HSE06 on r2SCAN geometries run on amorphous In-Zn oxide (In:Zn = 1:5), O atom (bonded to 1 In and 3 Zn; 2.96 Å from the defect) at an O vacancy holding one H (charge -1; as H on metal; the missing O was bonded to 2 In and 2 Zn; nearest metals Zn at 1.8 Å, Zn at 2.0 Å, In at 2.3 Å, In at 2.7 Å and Zn at 3.4 Å) (remark: such values missed their lab check; a learned potential made the glass; it may ionize in a larger cell; metals trap two of the electrons, and in HSE06 such forms are almost never as stable as charge +1) finished: quadrupole coupling C_Q of ¹⁷O = -3.30 MHz